Calculated properties

defect chalcopyrite Al2HgS4 was studied in r²SCAN+rVV10, where its computed band gap equals 2.56 eV.
SnBiAgSe3 [#160] was studied in HSEsol, where its computed band gap equals 0.33 eV.